DFT results

formula; symmetry; theory; result
Sn5GeSiC; Pm; optB86b-vdW; calculated electronic band gap 0.00 eV
Zr4InGa; C2/m; PET-OMat-S (machine-learned potential); lowest optical-branch frequency at the BZ center (negative for an imaginary mode) 63.42 cm⁻¹